Calculated properties

Q: What does r²SCAN+rVV10 give for the band of the bend of OH bonded to Si (the higher in wavenumber of 2 such; 2 modes per cell) at the reacting site before the step O-H* + O-MoCl4* → (O)2MoCl3* + HCl (earlier: MoCl5 binds at O-H and loses Cl as HCl) on SiO2 (amorphous, surface OH: 4.1 nm⁻²) (cell area 1.5 nm²) (remark: one small patch, and a learned potential made the glass)?
A: The proportion of the band due to the named motion is 68 %.